{"compound": "germanium", "system": "substitutional platinum atom, at the measured lattice, charge 0, atom: Ge with 1 Pt at 2.39 Å and 3 Ge at 2.44 to 2.49 Å, 2.4 Å from the defect", "method": "PBEsol ΔSCF on r2SCAN geometries", "remark": "such values missed their lab check; the ground state's spin is unsure; one k-point can split like atoms by about 0.3 eV; less sure, as charge may have moved towards the hole", "Ge 2p binding energy shift with respect to the pristine bulk [eV]": -0.19}